Computed values

According to optB88-vdW, C₈H₃₂B₆CrO₂ (P2₁/c, #14) (at a pressure of 3 GPa) (remark: not the ground state; doubtful: the run may have ended in a false, metastable or unconverged electronic or spin state) has a computed band gap of 1.01 eV.